Within RPBE//rev-vdW-DF2, the reaction AlH(CH3)2Cl* → AlH(CH3)2* + Cl* on Al/Cu-terminated η2-CuAl(001) (axes b < c < a) (remark: this method puts whole depositions too far uphill) is found to have a surface reaction energy ΔE, each adsorbate in its own cell of 0.08 eV.